Computed values

1. magnesium–argon neutral-atom pair in isolation, lowest-energy spin-unrestricted solution found: scalar-relativistic r²SCAN expectation value of S² (0.4 Å apart) 1.00, expectation value of S² (0.45 Å apart) 2.34, expectation value of S² (0.5 Å apart) 2.00, expectation value of S² (0.6 Å apart) 2.00, expectation value of S² (0.7 Å apart) 0.00, expectation value of S² (0.8 Å apart) 0.00